Formula  Space group  Case  Method  Theoretical band gap [eV]
BiLaMg2O6  #146  R3 chemical order, 50% hetero-pairs  HSE12s  2.03